Q: What does r²SCAN+rVV10 give for NaSrP in #189?
A: The G-modulus is 32.5 GPa, the Young's modulus E is 77.6 GPa, the ν is 0.19, the crystal density is 3.13 g/cm^3, the hydrostatic bulk modulus is 42.2 GPa and the elastic anisotropy index Aᵁ is 0.06.

Q: What does r²SCAN give for Ba2Pd4SbAs3 in #115?
A: The Fermi-level density of states g(E_F) in the presence of SOC is 0.54 per eV per atom.

Task: estimate the r²SCAN+U shifted to the HSE06 gap result for Ba2YV2F11 in P32.
Answer: refractive index n (λ → ∞) 1.56, optical dielectric constant 2.43, n at 589 nm 1.57, Δn (long-wavelength limit) 0.003, 589 nm birefringence 0.004 and reciprocal dispersive power 65

Task: estimate the r²SCAN+rVV10 result for C32H24N2O2 in #2.
Answer: cell volume per atom 9.0 Å³/atom